DFT results

Crystal; Symmetry; System; Method; Result
TlGaSe2; I4/mcm; (100) surface, 4.0 Å film; r2SCAN meta-GGA; "mean NN distance 2.639 angstrom; film thickness measured between the outermost atomic centers 2.459 angstrom; minimum atomic pair distance r_min 2.442 angstrom"
PuIn(110) surface; P4/mmm; thickness t = 13.2 Å; GGA-PBEsol; "mean NN distance 3.084 angstrom; film thickness measured between the outermost atomic centers 11.06 angstrom; minimum atomic pair distance r_min 3.029 angstrom"
MnPd10(001) surface; C2/m; thickness t = 5.9 Å; GGA-PBEsol; "mean NN distance 2.625 angstrom; film thickness measured between the outermost atomic centers 4.970 angstrom; minimum atomic pair distance r_min 2.549 angstrom"
KFeAs; P4/nmm; (100) surface, 9.6 Å film; GGA-PBEsol; "mean NN distance 2.593 angstrom; film thickness measured between the outermost atomic centers 8.703 angstrom; minimum atomic pair distance r_min 2.253 angstrom"
BaAu4As2(100) surface; C2/m; thickness t = 4.0 Å; r2SCAN meta-GGA; "mean NN distance 2.659 angstrom; film thickness measured between the outermost atomic centers 2.695 angstrom; minimum atomic pair distance r_min 2.479 angstrom"
Zr5TiZn4; P4/mmm; (110) surface, 9.2 Å film; r2SCAN meta-GGA; "mean NN distance 2.818 angstrom; film thickness measured between the outermost atomic centers 7.075 angstrom; minimum atomic pair distance r_min 2.746 angstrom"
Ca2Pd2Ge(100) surface; C2/c; thickness t = 9.4 Å; r2SCAN meta-GGA; "mean NN distance 2.683 angstrom; film thickness measured between the outermost atomic centers 7.889 angstrom; minimum atomic pair distance r_min 2.480 angstrom"
Y3Co2Ni(110) surface; P4/mmm; thickness t = 4.7 Å; r2SCAN meta-GGA; "mean NN distance 2.534 angstrom; film thickness measured between the outermost atomic centers 2.996 angstrom; minimum atomic pair distance r_min 2.513 angstrom"
SrCuGaN(100) surface; P4/nmm; thickness t = 11.2 Å; r2SCAN meta-GGA; "mean NN distance 2.142 angstrom; film thickness measured between the outermost atomic centers 9.577 angstrom; minimum atomic pair distance r_min 1.786 angstrom"
Mn3Ru2CoAs3(010) surface; Amm2; thickness t = 16.5 Å; r2SCAN meta-GGA; "mean NN distance 2.460 angstrom; film thickness measured between the outermost atomic centers 15.41 angstrom; minimum atomic pair distance r_min 2.335 angstrom"
NbMo3(0001) surface; R-3m; thickness t = 5.5 Å; r2SCAN meta-GGA; "mean NN distance 2.547 angstrom; film thickness measured between the outermost atomic centers 4.333 angstrom; minimum atomic pair distance r_min 2.474 angstrom"
Ni4Zn(110) surface; I4/m; thickness t = 3.9 Å; GGA-PBEsol; "mean NN distance 2.361 angstrom; film thickness measured between the outermost atomic centers 2.886 angstrom; minimum atomic pair distance r_min 2.348 angstrom"
CsCl-type LaTl; Pm-3m; (110) surface, 13.9 Å film; r2SCAN meta-GGA; "mean NN distance 3.429 angstrom; film thickness measured between the outermost atomic centers 11.41 angstrom; minimum atomic pair distance r_min 3.387 angstrom"
TiMnRuSn; F-43m; (110) surface, 6.5 Å film; GGA-PBEsol; "mean NN distance 2.554 angstrom; film thickness measured between the outermost atomic centers 4.950 angstrom; minimum atomic pair distance r_min 2.444 angstrom"
Sc3Se; Cmcm; (001) surface, 8.5 Å film; r2SCAN meta-GGA; "mean NN distance 2.763 angstrom; film thickness measured between the outermost atomic centers 7.508 angstrom; minimum atomic pair distance r_min 2.729 angstrom"
Pb2SnSSe2(010) surface; Imm2; thickness t = 12.0 Å; HSE06 hybrid DFT; "mean NN distance 2.747 angstrom; film thickness measured between the outermost atomic centers 9.335 angstrom; minimum atomic pair distance r_min 2.703 angstrom"
YTi2Al4(100) surface; I4/mmm; thickness t = 3.4 Å; r2SCAN meta-GGA; "mean NN distance 2.635 angstrom; film thickness measured between the outermost atomic centers 2.655 angstrom; minimum atomic pair distance r_min 2.386 angstrom"
Pt3Au2Cu4; C2/m; (001) surface, 15.6 Å film; r2SCAN meta-GGA; "mean NN distance 2.595 angstrom; film thickness measured between the outermost atomic centers 14.37 angstrom; minimum atomic pair distance r_min 2.508 angstrom"
CoCu2Al8(001) surface; C2/m; thickness t = 9.9 Å; r2SCAN meta-GGA; "mean NN distance 2.417 angstrom; film thickness measured between the outermost atomic centers 8.921 angstrom; minimum atomic pair distance r_min 2.307 angstrom"
ScTaS4; P2/m; isolated sheet, N = 3 layers; HSE06+D3; "mean NN distance 2.450 angstrom; out-of-plane distance between the outermost atoms 14.76 angstrom; mean layer spacing 5.945 angstrom"
FrCdP(100) surface; P4/nmm; thickness t = 9.0 Å; HSE06 hybrid DFT; "mean NN distance 2.937 angstrom; film thickness measured between the outermost atomic centers 7.416 angstrom; minimum atomic pair distance r_min 2.528 angstrom"
CaGe2; -; film, in (11-20) orientation,, ~10 Å thick, outermost Ca replaced by Sr; GGA-PBEsol; "mean NN distance 2.663 angstrom; out-of-plane distance between the outermost atoms 8.527 angstrom; nearest-neighbor distance between a substituted site and the rest of the film 3.052 angstrom"
IrCoAl2; -; film, in (110) orientation,, ~10 Å thick, outermost Al replaced by Cu; GGA-PBEsol; "mean NN distance 2.458 angstrom; out-of-plane distance between the outermost atoms 8.438 angstrom; nearest-neighbor distance between a substituted site and the rest of the film 2.458 angstrom"
RuCoSi2(001) surface; P2_1; thickness t = 9.2 Å; GGA-PBEsol; "mean NN distance 2.325 angstrom; film thickness measured between the outermost atomic centers 7.569 angstrom; minimum atomic pair distance r_min 2.263 angstrom"